| Crystal | System | Method | Remark | Result |
|---|---|---|---|---|
| β-Si3N4 (0001) with surface densities of 6.0 nm⁻² for NH2 and 6.0 nm⁻² for NH | C atom (in a molecule with no bond to the surface; bonded to 3 H and C) of intact adsorbed BuOH, θ = 0.67 nm⁻² | HSE06 ΔSCF on r²SCAN+rVV10 geometries | not checked against measurements | core-level C 1s binding-energy shift (relative to C bonded to 3 H and C in gaseous BuOH) -1.23 eV |
| pristine Cu(111) | C atom (bonded to 2 H, C and Si) of intact adsorbed (3-aminopropyl)triethoxysilane, θ = 0.67 nm⁻² | RPBE ΔSCF on r²SCAN+rVV10 geometries | not checked against measurements | core-level C 1s binding-energy shift (relative to C bonded to 2 H, C and Si in gaseous APTES, after adding the adsorbate-free surface's work function) -0.37 eV |
| hydroxylated monoclinic HfO2(-111), with 2.3 terminal OH and 2.3 bridging OH per nm² | C atom (in C12H14Hf; bonded to H, 2 C and Hf; one of 8 alike) of the adsorbed product of the step O-H* + O-Hf(MeCp)2(OMe)* → (O)2Hf(MeCp)2* + MeOH (earlier: Hf(MeCp)2Me(OMe) binds at O-H and loses Me as CH4), coverage 0.76 per nm² | PBEsol ΔSCF on r²SCAN+rVV10 geometries | not checked against measurements; the product may have lower forms | core-level C 1s binding-energy shift (relative to C bonded to H, 2 C and Hf in gaseous Hf(MeCp)2Me(OMe), a mean over 4 such atoms) -0.18 eV |
| W(110)-(2×1)-O (θ = 1/2, 3-fold hollow sites) | C atom (in C6H14N; bonded to 3 H and C; one of 4 alike) of the adsorbed product of the step SiH3(NiPr2) → SiH3* + NiPr2*, θ = 0.88 nm⁻² | r²SCAN ΔSCF on r²SCAN+rVV10 geometries | not checked against measurements; the product may have lower forms | C 1s CLS (reference: C bonded to 3 H and C in SiH3(NiPr2) gas, adsorbate-free surface WF added) -0.93 eV; C 1s XPS shift, initial-state part (ref. C bonded to 3 H and 1 C in SiH3(NiPr2) gas, Φ of adsorbate-free surface added) 0.73 eV; final-state contribution ΔE_final to the C 1s BE shift from C bonded to 3 H and C in gaseous SiH3(NiPr2) (vacuum-referenced by adding the adsorbate-free surface's work function) -1.66 eV |
| α-cristobalite SiO2(101) with 4.9 Q³ silanols/nm² | C atom (in a molecule with no bond to the surface; bonded to O and 2 C; one of 4 alike) of intact adsorbed Ni(acac)2, θ = 0.61 nm⁻² | r²SCAN ΔSCF on r²SCAN+rVV10 geometries | not checked against measurements; less sure, as electrons probably drifted into a level that the hole pulls down | core-level C 1s binding-energy shift (relative to C bonded to O and 2 C in gaseous Ni(acac)2) 0.64 eV; final-state (screening) part of the C 1s shift (relative to C bonded to O and 2 C in gaseous Ni(acac)2) -0.55 eV |
| SiO2 on a 4H-SiC(11-20) substrate | C atom (bonded to 1 C at 1.51 Å and 3 Si at 1.95 to 1.99 Å; 1.6 Å from the defect's centre; 2.4 Å into the 4H-SiC from the interface) at a Si vacancy (charge +2; 3.8 Å into the 4H-SiC from the interface) in a stack | HSE06 ΔSCF | atoms' shifts narrowly missed their lab check; one small model of the interface; atoms move off their sites | C 1s core-level shift (CLS) referenced to the same atom in the defect-free cell 1.80 eV |
| Ge(100)-(2×1), with one SH and one H on each dimer, and every SH on the same side of the row | C atom (in C6H18HfN3; bonded to 3 H and N; one of 6 alike) of the adsorbed product of the step S-H* + Hf(NMe2)4 → S-Hf(NMe2)3* + HNMe2, coverage 0.78 per nm² | r²SCAN ΔSCF on r²SCAN+rVV10 geometries | not checked against measurements; the product may have lower forms | C 1s core-level shift (CLS) vs. C bonded to 3 H and N in gas-phase TDMAH, averaged over 8 such atoms -0.07 eV; initial-state component of the C 1s core-level shift (CLS) with respect to C bonded to 3 H and N in the free Hf(NMe2)4 molecule, averaged over the 8 such atoms 0.82 eV; final-state (screening) contribution to the C 1s core-level shift relative to C bonded to 3 H and N in gaseous Hf(NMe2)4, a mean over 8 such atoms -0.89 eV |
| bare Co(0001) | C atom (in C7H10Pt; bonded to H and 2 C, and to 2 Co of the surface) of reacted Pt(MeCp)Me3 (split into C7H10Pt (on Co) and 2 × CH3 (on Co)), coverage 1.19 per nm² | r²SCAN ΔSCF on r²SCAN+rVV10 geometries | not checked against measurements; other products may be lower | core-level C 1s binding-energy shift (relative to C bonded to H, 2 C and Pt in gaseous Pt(MeCp)Me3, a mean over 2 such atoms, after adding the adsorbate-free surface's work function) -1.04 eV; initial-state part of the C 1s shift (relative to C bonded to H, 2 C and Pt in gaseous Pt(MeCp)Me3, a mean over 2 such atoms, after adding the adsorbate-free surface's work function) 1.47 eV; final-state (screening) part of the C 1s shift (relative to C bonded to H, 2 C and Pt in gaseous Pt(MeCp)Me3, a mean over 2 such atoms, after adding the adsorbate-free surface's work function) -2.51 eV |
| gaseous dimethylsilane (SiH2Me2) | C atom (bonded to 3 H and Si; one of 2 alike), isolated molecular species | all-electron r²SCAN ΔSCF on r²SCAN+rVV10 geometries | - | C 1s binding energy shift relative to C bonded to 4 H in gas-phase CH4 -0.71 eV |
| hydroxylated monoclinic ZrO2(-111) surface (4.5 bridging OH/nm²) | C atom (bonded to 3 H and C) of intact adsorbed SiMe3(OEt), θ = 0.75 nm⁻² | PBEsol ΔSCF on r²SCAN+rVV10 geometries | not checked against measurements; a bond of the surface opens | core-level C 1s binding-energy shift (relative to C bonded to 3 H and C in gaseous SiMe3(OEt)) -0.32 eV |
| bare θ-TaN(0001), ending in Ta | C atom (in C4H12NSi; bonded to 3 H and Si) of reacted SiMe2(NMe2)2 (split into C4H12NSi (on Ta) and C2H6N (on Ta)), coverage 1.12 per nm² | RPBE ΔSCF on r²SCAN+rVV10 geometries | not checked against measurements; the surface is metastable, as it has a lower form; other products may be lower; the hole is probably overscreened in this small cell | vacuum-referenced C 1s binding-energy shift (work function of the adsorbate-free surface added) vs. gas-phase SiMe2(NMe2)2 (C bonded to 3 H and Si) -0.18 eV |
| amorphous Al2O3 with 7.2 OH per nm² | C atom (in a molecule with no bond to the surface; bonded to H, 2 C and Ru; C-C 1.43 to 1.51 Å, C-Ru 2.24 Å; one of 2 alike) of intact adsorbed tricarbonyl(1,3-cyclohexadiene)ruthenium, coverage 0.90 per nm² | HSE06 ΔSCF on r²SCAN+rVV10 geometries | not checked against measurements; one small patch, and a learned potential made the glass; the surface is metastable, as it has a lower form | core-level C 1s binding-energy shift (relative to C bonded to H, 2 C and Ru in gaseous Ru(chd)(CO)3, C-C 1.43 to 1.51 Å, C-Ru 2.22 Å) -0.23 eV |
| bare Ru(0001) | C atom (bonded to O and Co, and to 2 Ru of the surface) of intact adsorbed Co(CO)3(NO), coverage 0.99 per nm² | r²SCAN ΔSCF on r²SCAN+rVV10 geometries | not checked against measurements; partly dissociated, with a bond stretched by over 18% | C 1s BE shift (adsorbate-free surface WF added, ref. C bound to O and Co in Co(CO)3(NO) gas) -3.42 eV; initial-state part of the C 1s shift (relative to C bonded to O and Co in gaseous Co(CO)3(NO), after adding the adsorbate-free surface's work function) 0.06 eV; final-state (screening) part of the C 1s shift (relative to C bonded to O and Co in gaseous Co(CO)3(NO), after adding the adsorbate-free surface's work function) -3.48 eV |
| bare Ta(110) | C atom (in C2H5Al; bonded to 3 H and Al) of reacted AlMe3 (split into C2H5Al (on Ta), H (on Ta) and CH3 (on Ta)), coverage 0.81 per nm² | RPBE ΔSCF on r²SCAN+rVV10 geometries | not checked against measurements; other products may be lower; a charge-transfer final state, so the main line may lie higher | ΔBE(C 1s) vs. C bonded to 3 H and Al in AlMe3(g) (adsorbate-free surface work function added) -1.17 eV |
| gaseous diethyl ether (Et2O) | C atom (bonded to 2 H, O and C; one of 2 alike), isolated molecular species | CCSD(T) with a fixed core hole on r²SCAN+rVV10 geometries | - | C 1s binding energy shift relative to C bonded to 4 H in gas-phase CH4 1.17 eV |
| bare Si0.5Ge0.5(100), with buckled dimers (p(2×2)) | C atom (bonded to O and 2 C, and to Ge of the surface) of intact adsorbed acetylacetone (enol), coverage 0.82 per nm² | PBEsol ΔSCF on r²SCAN+rVV10 geometries | not checked against measurements; one random arrangement of the alloy | E_B(C 1s) − E_B(C 1s of Hacac gas, site bonded to O and 2 C with heavy atoms at 1.25, 1.43 and 1.50 Å) -2.26 eV |
| Mo(110)-(2×1)-O (θ = 1/2, 3-fold hollow sites) | C atom (bonded to H, 2 C and Ru; one of 6 alike) of intact adsorbed (benzene)(1,3-cyclohexadiene)ruthenium, θ = 0.89 nm⁻² | PBEsol ΔSCF on r²SCAN+rVV10 geometries | not checked against measurements; partly dissociated, with a bond stretched by over 18%; at best metastable, as a reacted form is lower | core-level C 1s binding-energy shift (relative to C bonded to H, 2 C and Ru in gaseous Ru(C6H6)(chd), a weighted mean over 10 such atoms, after adding the adsorbate-free surface's work function) -0.36 eV |
| (2×1)-reconstructed Si(100) surface with each dimer atom capped by one F | C atom (in C6H16NSi; bonded to H, N and 2 C; one of 2 alike) of reacted SiH3(NiPr2) (split into C6H16FNSi (with F from the slab, with no bond to the surface) and H (on Si)), θ = 0.85 nm⁻² | r²SCAN ΔSCF on r²SCAN+rVV10 geometries | not checked against measurements; other products may be lower | core-level C 1s binding-energy shift (relative to C bonded to H, N and 2 C in gaseous SiH3(NiPr2)) -0.05 eV; initial-state part of the C 1s shift (relative to C bonded to H, N and 2 C in gaseous SiH3(NiPr2)) 0.96 eV; final-state (screening) part of the C 1s shift (relative to C bonded to H, N and 2 C in gaseous SiH3(NiPr2)) -1.01 eV |
| clean GaAs(110) | C atom (bonded to O and 2 C, and to As of the surface) of intact adsorbed hexafluoroacetylacetone (enol), θ = 0.74 nm⁻² | PBEsol ΔSCF on r²SCAN+rVV10 geometries | not checked against measurements | C 1s core-level shift (CLS) with respect to the C atom of the free Hhfac molecule that is bonded to O and 2 C and lies 1.31, 1.36 and 1.52 Å from its heavy neighbours -2.75 eV |
| hydroxylated wurtzite ZnO(0001) surface with 5.6 OH per nm² in bridge sites | C atom (in C4H10Al; bonded to 2 H, C and Al; C-C 1.54 Å, C-Al 2.07 Å) of reacted AlEt3 (split into C4H10Al (on O) and C2H5 (on Zn)), θ = 0.92 nm⁻² | r²SCAN ΔSCF on r²SCAN+rVV10 geometries | not checked against measurements; the slab has an unscreened polarization field; other products may be lower | ΔBE(C 1s) vs. C bonded to 2 H, C and Al in AlEt3(g) -2.22 eV; initial-state effect on the C 1s BE shift, referenced to C with 2 H, C and Al neighbours in gas-phase triethylaluminium -0.68 eV; final-state relaxation contribution to the C 1s XPS shift relative to C bonded to 2 H, C and Al in the gas-phase AlEt3 molecule -1.54 eV |
| clean (110) face of TiO2 in the rutile structure | C atom (in C5HF6O2; bonded to 3 F and C; one of 2 alike) of reacted hexafluoroacetylacetone (enol) (split into C5HF6O2 (on Ti) and H (on O)), θ = 0.87 nm⁻² | r²SCAN ΔSCF on r²SCAN+rVV10 geometries | not checked against measurements; other products may be lower | C 1s BE shift relative to the free Hhfac molecule (C bonded to 3 F and C), 2-atom average -1.05 eV; initial-state part of the C 1s shift (relative to C bonded to 3 F and C in gaseous Hhfac, a mean over 2 such atoms) 0.24 eV; final-state (screening) part of the C 1s shift (relative to C bonded to 3 F and C in gaseous Hhfac, a mean over 2 such atoms) -1.29 eV |
| clean InP(110) | C atom (in C2H6N; bonded to 3 H and N; one of 2 alike) of reacted Sn(NMe2)4 (split into C6H18N3Sn (on In) and C2H6N (on P)), θ = 0.68 nm⁻² | r²SCAN ΔSCF on r²SCAN+rVV10 geometries | not checked against measurements; other products may be lower | carbon 1s binding energy minus that of carbon bonded to 3 hydrogen atoms and one nitrogen atom in gaseous Sn(NMe2)4 -0.49 eV; initial-state C 1s binding-energy shift vs. C bound to 3 H and N in gas-phase TDMASn 1.25 eV; final-state contribution to the C 1s core-level shift vs. C bonded to 3 H and N in gas-phase Sn(NMe2)4 -1.74 eV |
| O-terminated TiN(111) (1 ML of O on the sites of the next N layer, with H on one third of the O atoms) | C atom (in C2H5Zn; bonded to 3 H and C) of the adsorbed product of the step O-H* + ZnEt2 → O-ZnEt* + C2H6, θ = 1.08 nm⁻² | r²SCAN ΔSCF on r²SCAN+rVV10 geometries | not checked against measurements; an idealized termination; the product may have lower forms; the hole is probably overscreened in this small cell | C 1s core-level shift vs. C bonded to 3 H and C in gaseous DEZ (adsorbate-free surface work function added) -1.20 eV; final-state (screening) part of the C 1s shift (relative to C bonded to 3 H and C in gaseous ZnEt2, after adding the adsorbate-free surface's work function) -1.21 eV |